First-principles data

We ran r2SCAN+rVV10 on a C atom (bonded to 2 H, O and C) of intact adsorbed EtOH on dried amorphous SiO2 surface with strained, exposed Si and a free OH density of 1.4 nm⁻² (surface concentration Γ = 0.69 nm⁻²) (remark: one small patch, and a learned potential made the glass; the surface is metastable, as it has a lower form) and found that its C–H bond length is 1.09 Å, its C–O bond length is 1.48 Å, its r(C-C) is 1.50 Å and its height h above the top non-H atom of the adsorbate-free slab is 0.6 Å.
We ran HSE06 on r2SCAN geometries on an O atom (bonded to 2 In, 1 Ga and 1 Zn at 1.88 to 2.34 Å) in amorphous indium gallium zinc oxide with an atomic ratio of In:Ga:Zn = 1:1:4 (pristine, quenched model 4) (remark: such values missed their lab check; a learned potential made the glass) and found that its ¹⁷O quadrupole coupling constant (C_Q) is 3.00 MHz.